Calculated properties

formula & symmetry & system & functional & remark & ionization energy [eV] \\
\hline
Hf1 S2 (001) & Fd-3m, no. 227 & slab thickness = 5.1 Å & LDA & - & 6.19 \\
Cl1 Tl1 (001) & Fm-3m, no. 225 & slab thickness = 12.7 Å & LDA & - & 5.83 \\
Cs1 O3 (001) & P2_1/c, no. 14 & slab thickness = 3.9 Å & HSE06 & doubtful: this k-mesh is coarse for a metal & 4.31 \\
orthorhombic LiInS2 (100) & - & slab thickness = 3.4 Å & HISS & - & 7.20 \\